Computed values

1. beta-N4Si3, (Ti_Si + Vac_N) complex, charge -2, spin 1/2, on the N site with 3 Si at a mean 1.74 Å, about Cs symmetry, nucleus: Si with 4 N at 1.67 to 1.75 Å, 2.99 Å from the atom with the most spin, mean of 2 alike: DD-PBE0 on HSE06 geometries (remark: the isotropic part lacks core polarization) ²⁹Si a_iso -12.6 MHz, axial spin-dipolar term b of the ²⁹Si A-tensor (A∥ = a_iso + 2b) -0.71 MHz
2. alpha-quartz O2Si (P3221), (C_O + H_i) complex, charge 0, spin 1/2, about C1 symmetry, nucleus: Si with 3 O at 1.61 to 1.62 Å and 1 C at 1.80 Å, 1.8 Å from the atom with the most spin, mean of 2 alike: DD-PBE0 on HSE06 geometries (remark: the isotropic part lacks core polarization) ²⁹Si a_iso 54.2 MHz, axial spin-dipolar term b of the ²⁹Si A-tensor (A∥ = a_iso + 2b) -1.94 MHz
3. diamond cubic Si (Fd-3m), B on Si's site next to interstitial C, charge 0, spin 1/2, about C2v symmetry, nucleus: Si with 4 Si at 2.34 to 2.36 Å, 6.57 Å from the atom with the most spin, mean of 4 alike: PBEsol on HSE06 geometries (remark: rough, as it's sensitive to the k-mesh; the isotropic part lacks core polarization) ²⁹Si a_iso -5.94 MHz, axial spin-dipolar term b of the ²⁹Si A-tensor (A∥ = a_iso + 2b) -0.35 MHz
4. 4H-CSi, Cu_Si defect, 4H polytype, charge +1, spin 1, on the hexagonal site of Si, about C1 symmetry, nucleus: Si with 4 C at 1.88 to 1.89 Å, 1.88 Å from the atom with the most spin: r2SCAN on HSE06 geometries (remark: the isotropic part lacks core polarization) ²⁹Si a_iso 9.34 MHz, axial spin-dipolar term b of the ²⁹Si A-tensor (A∥ = a_iso + 2b) -0.30 MHz